| Compound | System | Method | C-H bond length in the transition state (breaking bond) [Å] | Modulus of the imaginary harmonic frequency of the transition structure on a rigid slab [cm-1] | net atomic Bader charges summed over the adsorbate in the transition state [e] | ΔE$_{ZPE}$‡ for the forward reaction [eV] |
|---|---|---|---|---|---|---|
| Ru(dmpd)2* → Ru(CH$_3$C(CH$_2$)CHC(CH$_2$)CH$_2$)(dmpd)* + H* on Ru(10$\bar{1}$5) + 5.9 CO/nm² | 1.69 nm² cell, dmpd: 2,4-dimethylpentadienyl | rev-vdW-DF2 | 1.51 | 907 | -0.27 | -0.13 |